Computed values

Compound  Space group  Case  Theory  Remark  Result
reaction Ti(NH2)Cp2* → Ti(NH2)(Cp)* + (Cp)* on N/Ti-terminated TiN(100)  -  -  RPBE//rev-vdW-DF2  this method puts whole depositions too far uphill  surface reaction energy ΔE, each adsorbate in its own cell -0.25 eV
bixbyite indium(III) oxide  -  pair made of an In-site vacancy and substitutional N on the O site, charge 0, C1 symmetry, local vibrational mode: the highest of 2, mainly a stretch of O-N  PBEsol at r²SCAN's lattice  its lab check passed, but had no case like this  harmonic frequency 1467 cm⁻¹
amorphous oxide with a metal composition of In:Ga:Zn = 5:1:3  -  O atom (bonded to 1 In, 1 Ga and 1 Zn; 1.68 Å from the defect) at interstitial H (charge +1; as a hydroxyl; nearest metals Zn at 2.4 Å, Ga at 2.4 Å, In at 2.4 Å, In at 2.5 Å and Zn at 2.6 Å)  LAK on r²SCAN geometries  such values missed their lab check; a learned potential made the glass  ¹⁷O QCC (C_Q) 2.89 MHz
reaction Ru(CH3)Cp(CO)2* → Ru(CH2)Cp(CO)2* + H* on Ru(0001) precovered with 1.9 (Cp) per nm²  -  1.59 nm² cell  harmonic transition-state theory on optB88-vdW//rev-vdW-DF2  the same calculation in rev-vdW-DF2 missed its lab check on clean surfaces' barriers; may be too fast, as any rise to the separated fragments isn't counted  log10(kf/s⁻¹) at 200 °C 7.0; log10(kf/s⁻¹) at 300 °C 8.0; log10(kf/s⁻¹) at 400 °C 8.7; log₁₀ of the reaction probability per gas-surface collision at 300 °C, without blocking by the layer 0.0
ferroelectric orthorhombic hafnia  -  pair made of substitutional Y on the Hf site and substitutional Ta on the Hf site, charge +1, spin 1/2, about C1 symmetry, nucleus: Hf with 7 O at 2.08 to 2.25 Å, 2.11 Å from the atom with the most spin  r²SCAN on HSE06 geometries  the electron may be partly the host's own  atomic spin population (Voronoi partitioning) -0.011 electrons
Si0.5Ge0.5(100)-(2×1) at 1 ML H coverage (one H on each dimer atom)  -  band of the torsion of CH3 bonded to C (mixed with the motion of the slab's own bonds; one mode per cell) at the reacting site after the step Si-H* + Hf(NEtMe)4 → Si-Hf(NEtMe)3* + HNEtMe, 1.2 nm² cell  r²SCAN+rVV10  one random arrangement of the alloy; the product may have lower forms; less sure, as it couples to atoms that were held  relative contribution of the named vibration to the band 33 %
polar orthorhombic Hf0.5Zr0.5O2 (space group 29) with a cation-site Ti fraction of 12.5%  -  clamped to the polar phase's (001) plane at 0% biaxial strain, in its own lowest orientation, one quasi-random Hf14Zr14Ti4O64 cell  HSE06 on r²SCAN+rVV10 geometries  not checked against measurements  calculated E_gap (counting any defect levels) 4.61 eV
ZB gallium arsenide  -  pair made of an As-site vacancy and substitutional Mg on the Ga site, charge -2, atom: Ga with 3 As at 2.51 to 2.63 Å and 1 Mg at 2.89 Å, 2.0 Å from the defect  PBEsol ΔSCF on r²SCAN geometries  such values missed their lab check, which had only other elements; one k-point can split like atoms by about 0.3 eV  Ga 2p core-level shift (CLS) referenced to the ideal bulk crystal -1.03 eV
reaction Al(EtCp)I* → AlI* + (EtCp)* on Al-terminated NiAl(100)  -  -  optB88-vdW//rev-vdW-DF2  the same calculation in rev-vdW-DF2 missed its lab check; an adsorbate's ring lies on the surface, and has nearly left its metal; the barrier may be far too high, as the path may not begin at the reactant's lowest pose  activation energy from the adsorbed reactant 0.58 eV
amorphous In-Ga-O with In:Ga = 2:1  -  O atom (neighbours Ga at 1.89 Å (which has 5 O), Ga at 1.98 Å (5 O), In at 2.12 Å (5 O)), defect-free, quenched sample 6, 1 eV broadening, energy scale calibrated to ZnO's measured peak  r²SCAN with a full core hole  such values missed their lab check; a learned potential made the glass  O K-edge absorption threshold (taken at a cross-section of 0.25 Mb) 532.31 eV; spectral centroid Ec of the oxygen K-edge absorption in the range 528 to 548 eV 538.63 eV; oxygen K-edge absorption peak energy (1st of 2 peaks) 534.1 eV; energy of the 2nd of 2 maxima in the oxygen K-edge X-ray absorption spectrum 538.3 eV
O vacancy near the a-Al2O3/monolayer-WSe2 interface  -  3.8 Å into the amorphous Al2O3 from interface 2, at a site bonded to 3 Al  HSE06+D3(BJ)  one site in one model; shallow levels aren't counted; a nearby site is lower; a lower state of another sort isn't counted; a lower structure may be missing  ground-state charge for an electron chemical potential at the VBM of monolayer WSe2 2 e; net charge of the most stable defect state when the Fermi level is aligned with the CBM of the WSe2 monolayer 0.00 e
atomic S on the Si-terminated hexagonal MoSi2(10-11) surface  -  1.4 S atoms/nm², most stable site  RPBE on rescaled rev-vdW-DF2 geometries  the same calculation in rev-vdW-DF2 missed its lab check on pure metals  E_ads(S) vs. H2S(g) − H2(g) (exothermic if < 0) -1.15 eV
Zn-substituted ZrSi2(021) (Si-terminated, one Si → Zn, site depth 0.4 Å)  -  axes c < a < b  r²SCAN+rVV10 on rescaled rev-vdW-DF2 geometries  the same calculation in rev-vdW-DF2 missed its lab check on pure metals  E_sub (Zn replacing Si, solid Zn and Si as references) 0.47 eV; E_segr from a like site at 5.3 Å depth to this site (negative if exothermic) -0.30 eV
H interstitial near the interface between HfO2 and In-terminated InAs(001)  -  7.1 Å into the InAs from interface 2, the lower cation-terminated (001) face of InAs against HfO2, bonded to 1 As at charge +1, bonded to 1 In at charge -1  TASK  one site in one model; one charge is only metastable; its depth differs with its charge; the same calculation in HSE06 missed its lab check  Et − Ev (+1/0), InAs 1.36 eV; Et − Ev (+1/-1), InAs 0.79 eV
gaseous BH2  -  name: boron dihydride  G0W0@ωB97X-D3(BJ)//ωB97X-D3(BJ)  not checked against measurements  binding energy of occupied level 1 counted down from the HOMO, degenerate levels counted once 9.1 eV; binding energy of occupied level 2 counted down from the HOMO, degenerate levels counted once 13.8 eV; binding energy of occupied level 3 counted down from the HOMO, degenerate levels counted once 14.2 eV; binding energy of occupied level 4 counted down from the HOMO, degenerate levels counted once 17.2 eV; binding energy of occupied level 5 counted down from the HOMO, degenerate levels counted once 18.0 eV
ZrSiO4  I41/amd  Se on O's site, in the growth that favours it most, with chemical potentials relative to the elements of -0.21 eV for Se and -3.58 eV for O  r²SCAN with HSE06 band edges  an unsure finite-size correction; not checked against measurements  formation energy at the VBM for charge state +6 -6.51 eV; formation energy at the VBM for charge state +5 -5.52 eV; formation energy at the VBM for charge state +4 -4.38 eV
polar orthorhombic (Pca21) HfO2 with Sn on 6.25% of the cation sites  -  clamped to the polar phase's (111) plane at -2% biaxial strain, in its own lowest orientation, one quasi-random Hf30Sn2O64 cell  LDA  not checked against measurements  shortest pseudocubic lattice parameter 4.946 Å; intermediate pseudo-cubic cell parameter 4.960 Å; length of the longest pseudocubic cell edge 5.141 Å
amorphous In-Ga-Zn oxide (In:Ga:Zn = 1:4:1)  -  Ga atom (neighbours O at 1.88, 1.91, 1.92, 1.92 and 1.98 Å; nearest metal Ga at 2.90 Å), defect-free, quenched sample 4  LAK ΔSCF on r²SCAN geometries  not checked against measurements; a learned potential made the glass  ΔEB(Ga 2p) with respect to the pristine-film Ga average 0.18 eV
reaction Al(iPr-amd)I* → Al(iPr-amd)* + I* on Al/Cu-terminated η2-CuAl(001) (axes b < c < a)  -  iPr-amd: N,N'-diisopropylacetamidinate  harmonic transition-state theory on rev-vdW-DF2  this method missed its lab check on barriers  log10(kf/s⁻¹) at 200 °C 8.1; log10(kf/s⁻¹) at 300 °C 8.9; log10(kf/s⁻¹) at 400 °C 9.5; log10 of the backward rate constant in site⁻¹ s⁻¹ at 300 °C and unit coverages 11.1
regular Al-O bond near the interface of Al2O3 on As-terminated In0.5Ga0.5As(001)  -  1.0 Å into the amorphous Al2O3 from interface 1, the upper As-terminated (001) face of In0.5Ga0.5As against Al2O3, total charge 0, reaction: Al-O + NH3 → Al-NH2 + H-O  HISS + transition-state theory with a kT/h prefactor  one path at one site in one model; the bonds that change differ from those named; an end point may not be fully relaxed; the products have a lower arrangement; not checked against measurements  log10(k_reverse [s⁻¹]) at 125 °C, incl. ZPE 9.7; log10(k_reverse [s⁻¹]) at 400 °C, incl. ZPE 11.2
rhombohedral indium gallium zinc oxide (ZnInGaO4)  R3m  substitutional Y on the Ga site, ordered model, neutral, 1e20 defects/cm³  PBEsol (partly with r²SCAN force constants) + T-matrix and Boltzmann transport  the same calculation in r2SCAN missed its lab check; the real, disordered material conducts heat much less well  ⟨τph-def⁻¹⟩ at 1.5 THz 0.70 ns⁻¹; ⟨τph-def⁻¹⟩ at 2 THz 6.5 ns⁻¹
gaseous Zn(NHMe)  -  name: (methylamido)zinc  binary-encounter-Bethe (BEB) theory on G0W0 levels//ωB97X-D3(BJ)  not checked against measurements  total cross section for ionization by electron impact at 8 eV 0.0217 Å²; total cross section for ionization by electron impact at 10 eV 0.527 Å²; total cross section for ionization by electron impact at 12 eV 1.11 Å²; total cross section for ionization by electron impact at 15 eV 2.09 Å²; total cross section for ionization by electron impact at 20 eV 3.90 Å²; total cross section for ionization by electron impact at 30 eV 6.47 Å²
fluorinated rutile SnO2(110) surface with F coverage of 9.3 nm⁻²  -  ligand transfer F* + TiCl4 → Cl* + TiFCl3, which hands Cl to a top Sn atom (originally bonded to 5 O and 1 F), 1.29 nm² cell  r²SCAN+rVV10  this method missed its lab check on barriers; a higher saddle may lie on the way; a more strongly bound state lies off this path; sensitive to the slab's thickness  overall activation energy with desorption included, taken as the largest climb from any state to a later one 0.51 eV
Si(100)-(2×1), with one H on each dimer atom  -  reaction Si-H* + SiH2(NEt2)2 → Si-NEt2* + SiH3(NEt2) (ligand's swap with surface hydrogen), 1.18 nm² cell  r²SCAN+rVV10  -  Δμz per cell (z outward, surface after the step minus surface before, any gaseous product removed) 0.24 e Å